Simulation summary

| compound | space group | case | functional | result |
|---|---|---|---|---|
| CoCu | R-3m, No. 166 | - | r²SCAN | atomic volume 11.1 Å^3/atom |
| ScHf2N2 | Immm, No. 71 | dilute Ti impurity | r²SCAN | solution energy of Ti -0.21 eV; solution enthalpy ΔH_sol of Ti at the solid solubility limit 0.02 eV; ΔV_rel(Ti) -3.4 Å³ |